Calculated properties

Task: estimate the MACE-MPA-0 (machine-learned potential) result for Ca_Mg in As4 La2 Mg1 Pd3 (#115) (1 out of 4).
Answer: substitution energy E_sub -0.35 eV

Q: What does vdW-DF2 give for Mo_Ti in Ga1 Ir4 Ti1 Zn2 (#123) (1 out of 4)?
A: The substitution energy E_sub is 2.41 eV.

Q: What does DFT-LDA give for Zn_Ge in Co2 Ge1 Mg2 (#12) (1 out of 6) (remark: doubtful: it includes the strain energy of another functional's geometry)?
A: The substitution energy E_sub is 0.52 eV.

Task: estimate the MACE-MPA-0 (machine-learned potential) result for Mg_Sc in In2 N3 Sc1 (#164) (1 out of 4).
Answer: substitution energy E_sub 2.22 eV